Simulation summary

Compound & Functional & Remark & Forward activation barrier from the adsorbed reactant [eV] \\
\hline
CC(O)O* → CO$_2$* + C* on Ir(100) & rev-vdW-DF2 & this method missed its lab check & 0.61 \\